Compound & Method & Valence band offset E$_{v}$(film) − E$_{v}$(substrate) [eV] & Conduction band offset E$_{c}$(film) − E$_{c}$(substrate) [eV] \\
\hline
cubic Li$_{2}$S (111)/monoclinic PbTi$_{3}$O$_{7}$ (101) junction & r²SCAN+rVV10 with HSE06 band edges & 1.23 & 2.26 \\
trigonal TiS$_{2}$ (0001)/cubic BaF$_{2}$ (111) junction & r²SCAN+rVV10 with HSE06 band edges & 2.93 & -5.30 \\